Formula; Symmetry; Method; Result
Zn3Al2S6; R3; r2SCAN; ΔEf -1.1 eV per atom
Ba3As2O8 (0001)/BaZrN2 (001) heterointerface; -; r2SCAN+rVV10 with HSE06 band edges; "valence band offset of Ba3As2O8 with respect to BaZrN2 -3.36 eV; conduction band offset of Ba3As2O8 with respect to BaZrN2 0.926 eV"